Computed values

r2SCAN+SOC gives α-SnO [No. 129] a calculated band gap of 0.51 eV. Experiment gives it a band gap of 0.7 eV.

DFT-LDA predicts that a 2D sheet of ordered HfTe1.5S1.5 (+1% in-plane biaxial strain) has a calculated band gap of 0.00 eV.

AM05 predicts that ordered ZnS0.6Se0.4 [No. 160] has a calculated band gap of 1.44 eV.

HSE06@PBE gives ordered CsCl0.25Br0.75 [No. 65] a calculated band gap of 5.46 eV.